{"formula": "Sc2N", "sg": "P63mc", "case": "+2.4% biaxial strain in the (11-20) plane", "xc": "HSE06", "computed bandgap energy [eV]": 0.00}
{"formula": "Sc3Ni2Zn", "sg": "P4/mmm", "case": "+1.2% biaxial strain in the (100) plane", "xc": "HSE06", "computed bandgap energy [eV]": 0.00}
{"formula": "stannite Ag2CoSnS4", "xc": "r2SCAN-L", "computed bandgap energy [eV]": 0.45}
{"formula": "GeAs4STe6", "sg": "P-3m1", "xc": "r2SCAN+rVV10", "computed bandgap energy [eV]": 0.40}
{"formula": "CdHg2In3Sb3Te3", "sg": "Cm", "xc": "B3PW91", "computed bandgap energy [eV]": 0.67}
{"formula": "SrCaMgTe3", "sg": "C2/c", "xc": "GW (G₀W₀@r2SCAN)", "computed bandgap energy [eV]": 3.02}
{"formula": "Ga5N2AsSb2", "sg": "R3m", "xc": "HSE06", "computed bandgap energy [eV]": 0.00}
{"formula": "VAu4", "sg": "I4/mmm", "case": "+3% biaxial strain in the (001) plane, other dimensions held", "xc": "optB88-vdW", "computed bandgap energy [eV]": 0.00}
{"formula": "ZrSn2S5Se", "sg": "P3m1", "case": "+1.6% biaxial strain in the (0001) plane, other dimensions held", "xc": "HSE06+D3(BJ)", "computed bandgap energy [eV]": 1.53}
{"formula": "HfPbSe3Te", "sg": "P3m1", "case": "+1.6% biaxial strain in the (0001) plane", "xc": "r2SCAN+rVV10", "computed bandgap energy [eV]": 0.00}
{"formula": "rock-salt aluminium nitride", "case": "-1.6% uniaxial strain along [111]", "xc": "HSE06", "computed bandgap energy [eV]": 6.04, "measured": "unstrained AlN (wurtzite, P63mc): band gap 6.2 eV (298 K)"}
{"formula": "HgBe3S2Se2", "sg": "Pmm2", "case": "+1.6% biaxial strain in the (001) plane", "xc": "HSE06", "computed bandgap energy [eV]": 2.46}
{"formula": "Ag2AuIn", "sg": "P4/mmm", "xc": "AM05", "computed bandgap energy [eV]": 0.00}
{"formula": "TiNbO4", "sg": "I-4m2", "case": "-1% uniaxial strain along [001]", "xc": "HSE06", "computed bandgap energy [eV]": 0.00}
{"formula": "calcium hexafluoroplumbate(IV)", "sg": "R-3", "xc": "LDA", "remark": "doubtful: it relaxed to a cell whose proportions differ from the given one's by over 8%", "computed bandgap energy [eV]": 3.88}
{"formula": "CoCrN2", "sg": "P63mc", "case": "on the lattice of CoMoN2", "xc": "HSE06", "computed bandgap energy [eV]": 0.00}